Calculated properties

Ni₄La₂P₃ (space group I4̄m2, #119) by r2SCAN meta-GGA → electronic density of states near the Fermi level (within about 0.2 eV) 0.270 states/eV per atom
CuNiBa₂ (112̄0) (space group R3m, #160), 4.3 Å film by HSE06 hybrid DFT → electronic density of states near the Fermi level (within about 0.2 eV) 0.791 states/eV per atom